First-principles data

Calculations on tin diffusing by the vacancy mechanism in Mo3Si (trimolybdenum silicide) in #223 (at a Mo lattice site with a paired Mo vacancy, rich limits bounded by the pure elements or by spontaneously forming vacancies, no competing compounds included) with optB86b-vdW on r2SCAN geometries (remark: the same calculation in r2SCAN missed its lab check; an upper bound; diffusion in real samples may be far faster) yield an Ea for diffusion, equilibrium cv, Mo-rich of 3.88 eV and an Ea for diffusion, equilibrium cv, Si-rich of 3.48 eV.
Calculations on sodium diffusing by the vacancy mechanism in Ta2C (tantalum hemicarbide) in #164 (at a Ta lattice site with a paired Ta vacancy, rich limits bounded by the pure elements or by spontaneously forming vacancies, no competing compounds included) with optB86b-vdW on r2SCAN geometries (remark: the same calculation in r2SCAN missed its lab check; diffusion in real samples may be far faster) yield an Ea for diffusion, equilibrium cv, Ta-rich of 8.05 eV and an Ea for diffusion, equilibrium cv, C-rich of 7.06 eV.